According to LAK + Boltzmann transport with a constant relaxation time, NiGa₅ in I4/mcm (r²SCAN geometry) (remark: the same calculation in r2SCAN missed its lab check on Hall coefficients for a constant mean free path; the mean Hall coefficient's sign depends on the scattering that is assumed; so anisotropic that a polycrystal's value can lie far from the mean) has an ordinary Hall effect (OHE) coefficient in a weak a-axis magnetic field at 295 K (negative for electrons) of 3.97 ×10⁻¹⁰ m³/C, an initial slope dρ_H/dB of the ordinary Hall resistivity at 295 K for B ∥ c (negative if electron-like) of 2.35 ×10⁻¹⁰ m³/C and an orientationally averaged weak-field ordinary Hall coefficient at 295 K of 3.43 ×10⁻¹⁰ m³/C.